Within HISS, the KNaCu$_{2}$Te$_{2}$ (11$\bar{2}$0) surface (space group P$\bar{3}$m1, no. 164) (8.8 Å thin film) is found to have a CBM depth below vacuum of 2.26 eV.